| compound | symmetry | case | method | remark | result |
|---|---|---|---|---|---|
| LiSn₂BiSe₄ | No. 10 | neutral bismuth on the lithium site, 32-atom host supercell | HSE | - | calculated gap between filled and empty levels 0.000 eV |
| In₂Al₅As₆Sb | No. 8 | neutral arsenic on the aluminum site (site 2 of 5), 42-atom cell, chemical potentials of the pure elements | HSE | doubtful: it includes the strain energy of another functional's geometry | defect formation energy 2.6 eV |
| (100)-oriented Li₂AgAsS₄ surface | No. 121 | 8.3 Å thick layer | sX-LDA | - | calculated smallest direct gap 1.750 eV |
| (112̄0)-oriented Ru₂PtNiAl₄ surface | No. 166 | 4.2 Å thick layer | r²SCAN | - | mean distance to the nearest neighbour 2.527 Å; distance between the film's outermost nuclei 2.227 Å; shortest distance between two atoms 2.499 Å |
| Nb₃V₂N₅ | No. 187 | neutral nitrogen-site vacancy (next to 3 Nb and 3 V), 40-atom cell, chemical potentials of the pure elements | PET-OMat-S (machine-learned potential) | - | defect formation energy 3.4 eV |
| FeCoSi | No. 62 | gallium dopant on a silicon site, 25% Ga doping | GGA-PBEsol | - | lattice constant a 4.831 Å; lattice constant b 3.775 Å; lattice constant c 7.104 Å; mean distance from the doped site to its 10 nearest neighbours 2.452 Å; change in volume per atom 3.041 % |
| Hf₃Co₂Cu₃ | No. 157 | - | r²SCAN | - | density of states within about 0.4 eV of the Fermi level 0.716 states/eV per atom |
| Pb5S2Se3 | Immm | - | LDA | doubtful | mean electron mass 0.13 m_e |
| InBiO₄ | No. 13 | neutral indium on the bismuth site, 24-atom host supercell | HSE | - | mean outward shift of the defect site's first shell of neighbours 0.047 Å; largest shift of a host atom 0.152 Å |
| RuIr₆Ga | No. 123 | neutral ruthenium-site vacancy, 32-atom cell, chemical potentials of the pure elements | r2SCAN+D3(BJ)+SOC | - | defect formation energy 2.8 eV |
| (100)-oriented Ca₂Hf₃O₈ surface | No. 12 | 15.7 Å thick layer | HSEsol | - | calculated band gap 4.6 eV |
| (001)-oriented Ca₂MgO₃ surface | No. 71 | 19.5 Å thick layer | LDA | - | electron affinity 1.5 eV |
| (100)-oriented Co₂Pt surface | No. 12 | 11.6 Å thick layer | r²SCAN | - | density of states within about 0.2 eV of the Fermi level 0.824 states/eV per atom; spin polarisation near the Fermi level -67.82 %; largest spin moment on one atom 2.197 μB |
| Y₄SbBi₃ | No. 13 | neutral antimony-site vacancy, 32-atom host supercell | r²SCAN | - | mean outward shift of the defect site's first shell of neighbours 0.051 Å; largest shift of a host atom 0.053 Å |
| NiSiP2 | P3m1 | Sn substituting for Si, 11.1% Sn | HSE | doubtful: the cell isn't fully relaxed | density of states within about 0.4 eV of the Fermi level 0.199 states/eV per atom |
| Li4OBrCl | Cmcm | - | MACE-MPA-0 (machine-learned potential) | - | bulk modulus 40 GPa |
| (010)-oriented Ga₂BP₃ surface | No. 8 | 5.4 Å thick layer | GGA-PBEsol | doubtful | work function 5.6 eV |
| (010)-oriented BeZnS₂ surface | No. 8 | 5.4 Å thick layer | BEEF-vdW | - | electron affinity 3.9 eV |
| KCr4O8 | I4/m | neutral N interstitial, 26-atom cell | r²SCAN | - | density of states within about 0.4 eV of the Fermi level 0.291 states/eV per atom; spin polarisation near the Fermi level 98.14 %; net spin moment of the cell 17 μB; largest spin moment on one atom 2.083 μB |
| (100)-oriented Ba₂CoB₂O₆ surface | No. 12 | 8.3 Å thick layer | r2SCAN+rVV10 | not the ground state | largest spin moment on one atom 2.626 μB |
| V₂CrS₆ | No. 12 | 2D slab, layer count 2 | r²SCAN | doubtful: the cells may differ in a second way, such as a distortion that only some of them made, so their differences needn't come from the stated change | net moment 0.5 μB/atom |
| Li2BrI | Cm | (010) surface, 8.6 Å film | r²SCAN | - | calculated smallest direct gap 5.214 eV |
| (110)-oriented LaSO surface | No. 64 | 8.0 Å thick layer | r²SCAN | - | electron affinity 1.6 eV |
| L21 NbCo₂Ga | - | - | PBEsol+DMFT | - | largest lasting moment of a d shell in the paramagnet 0.581 μB; largest instantaneous moment of a d shell 1.697 μB |
| Ga₃AlP₂Sb₂ | No. 38 | neutral aluminum-site vacancy, 32-atom cell, chemical potentials of the pure elements | r²SCAN | - | defect formation energy 2.8 eV |
| kawazulite (Bi₂Te₂Se) | - | antimony dopant on a bismuth site, substituted fraction x = 1/14 | HSE06+D3(BJ) | - | substitution energy 0.4 eV |
| Cu₂ZnSnS₄ | No. 82 | germanium dopant on a zinc site, substituted fraction x = 1/4 | MACE-MPA-0 (machine-learned potential) | - | substitution energy 1.8 eV |
| D019 MoCo₃ | - | sodium dopant on a cobalt site, substituted fraction x = 1/18 | PBEsol+DMFT | - | largest lasting moment of a d shell in the paramagnet 0.256 μB; largest instantaneous moment of a d shell 1.779 μB |
| TaNb₈ | - | film, in (100) orientation,, approximately 10 Å thick, with Hf on the outermost Nb sites | optPBE-vdW | - | work function 3.7 eV |
| MoPt₃ | No. 47 | nickel dopant on a platinum site (next to 4 Mo and 8 Pt), 4.17% Ni doping | GGA-PBEsol | - | density of states within about 0.4 eV of the Fermi level 0.798 states/eV per atom |
| Mg2Co3Ga | R-3m | neutral Ga-on-Co antisite, 24-atom cell | TM | - | density of states within about 0.4 eV of the Fermi level 0.640 states/eV per atom; spin polarisation near the Fermi level -36.67 %; net spin moment of the cell 13.75 μB; largest spin moment on one atom 1.403 μB |
| InAlBP₃ | No. 156 | - | GGA-PBEsol | without LO-TO splitting | top optical phonon 705 cm-1 |